Calculated properties

compound; symmetry; theory; remark; ΔH_mix relative to K2HgCl4 (C2/m) and K2HgBr4 (C2/m) [meV/atom]
K2HgBr2Cl2; C2/m; r²SCAN+D3(BJ)-ATM; doubtful: it includes the strain energy of another functional's geometry; 2.770